Q: What does GFN1-xTB (tight binding) give for hcp Cu?
A: The Debye temperature (elastic) is 219.4 K.
In experiments on Cu (phase not stated), the Debye temperature is 315 K (14 to 773 K, calorimetric, fit over the temperature range).

Task: estimate the rigid-ion Morse (force field) result for NiZn₂O₃ [Cm] (remark: not the ground state).
Answer: Debye temperature (elastic) 378.6 K

Q: What does PBEsol give for CsLuC₂O₆ [C2/c]?
A: The Debye temperature (elastic) is 298.4 K.

Task: estimate the PBE result for MgZnGe₄O₁₀ [Amm2].
Answer: Debye temperature (elastic) 543.7 K

Q: What does PBE give for KCuO [P4/mmm]?
A: The Debye temperature (elastic) is 327.2 K.

Task: estimate the PET-OMat-S (machine-learned potential) result for In₄Ga₄As₃Sb₅ [Pmm2].
Answer: Debye temperature (elastic) 224.8 K

Q: What does PBE give for Cd₂Zn₂S₃Se [P3m1]?
A: The Debye temperature (elastic) is 250.7 K.

Q: What does PBEsol give for BaSrZr₂O₆ [Amm2]?
A: The Debye temperature (elastic) is 522.3 K.

Task: estimate the r2SCAN result for orthorhombic InS [Pnnm] (initial symmetry Pnnm) (remark: doubtful: it relaxed to a cell whose proportions differ from the given one's by over 8%).
Answer: Debye temperature (elastic) 225.1 K

Q: What does PBEsol give for Mg₆S₄SeTe [P3m1]?
A: The Debye temperature (elastic) is 279.6 K.

Task: estimate the PBE result for Ni.
Answer: Debye temperature (elastic) 482.7 K
When it is measured, the Debye temperature is 472 K (fcc, 0 K, from elastic constants).

Q: What does MACE-MPA-0+D3(BJ) (machine-learned potential) give for Al₈P₃As₅ [P2]?
A: The Debye temperature (elastic) is 407.6 K.

Q: What does EAM (force field) give for TiCu [R3̄m] (remark: doubtful: it relaxed to a cell whose proportions differ from the given one's by over 8%)?
A: The Debye temperature (elastic) is 294.7 K.
Experiment gives Cu0.5Ti0.5 (alloy, amorphous) a Debye temperature of 326 K (calorimetric, melt-spun ribbon, from low-temperature T^3 term, pulse calorimetry).

Q: What does PBEsol give for HfSi₅N₈ [R3̄m]?
A: The Debye temperature (elastic) is 922.2 K.

Q: What does PBEsol give for Li₂GaAlO₄ [C2/m]?
A: The Debye temperature (elastic) is 752.8 K.

Task: estimate the PET-OMat-S+D3(BJ) (machine-learned potential) result for Ga₃PAsSb [Cm].
Answer: Debye temperature (elastic) 310.6 K